{"compound": "Ag3Hg", "space_group": "P63/mmc", "method": "DFT (r2SCAN)", "ΔEf [eV/atom]": 0.01}
{"compound": "LiLaNi", "space_group": "Cmcm", "method": "r²SCAN, with independent particles", "film k at 248 nm": 2.15, "thin-film refractive index (n) at λ = 248 nm": 0.87}
{"compound": "Rb3SeS2", "space_group": "P-62m, #189", "method": "r²SCAN+rVV10", "rigidity modulus [GPa]": 8, "Young's modulus of elasticity [GPa]": 21}
{"compound": "Sc2RuAg3", "space_group": "P4/mmm, #123", "method": "DFT (r2SCAN)", "ΔEf [eV/atom]": -0.36}
{"compound": "Ta3Si2(111) surface", "space_group": "P4/mbm, #127", "method": "r²SCAN+rVV10", "surface formation energy [J m-2]": 2.58}
{"compound": "CoIn2Ga6", "space_group": "Fm-3m, #225", "method": "DFT (r2SCAN)", "atomic volume [Å³/atom]": 18.6}
{"compound": "AlSiCN", "space_group": "P3m1, #156", "method": "hybrid DFT (HSE06)", "calculated smallest direct band-gap energy Eg,dir [eV]": 5.38}
{"compound": "MgAg5(0001) surface", "space_group": "P-62m, #189", "method": "DFT (r2SCAN)", "surface formation energy [J m-2]": 0.92}
{"compound": "wolframite-type scandium orthotantalate", "method": "an independent-particle absorption spectrum (r²SCAN, shifted to HSE06's gap)", "calculated blueshift of the optical absorption onset from the electronic band gap [eV]": 0.06, "birefringence at 589 nm": 0.087, "real part of the complex refractive index at 589 nm": 2.13}
{"compound": "Sr2CuGa", "space_group": "R3m, #160", "method": "DFT-PBEsol", "electron-phonon resistivity at 300 K [uOhm cm]": 45.5}
{"compound": "TlZn3GaO6", "space_group": "R3m", "method": "Boltzmann equation in r²SCAN", "wave-like tunneling fraction of the lattice thermal conductivity at room temperature from the Boltzmann transport equation with r2SCAN [%]": 2.00, "κL anisotropy (max/min) at room temperature from the r²SCAN phonon BTE": 1.98, "lattice thermal conductivity along the least conductive direction at room temperature (BTE, r2SCAN) [W m⁻¹ K⁻¹]": 9.97, "r2SCAN Boltzmann-equation mean phonon linewidth relative to frequency at room temperature [%]": 1.60, "orientation-averaged phonon thermal conductivity at room temperature from r²SCAN Boltzmann transport calculations [W m⁻¹ K⁻¹]": 16.46, "direction-averaged κL (r2SCAN, 300 K, 20 nm grains) [W m⁻¹ K⁻¹]": 4.57}
{"compound": "dicalcium cuprate (Ca2CuO3)", "space_group": "Immm, #71", "method": "DFT (r2SCAN)", "D_calc [g/cm^3]": 4.28, "E_hull (compound itself excluded from the hull) [meV/atom]": -7, "atomisation energy per atom [eV/atom]": 5.18, "measured": "density 4.28 g/cm³ (single crystal, directly measured density)"}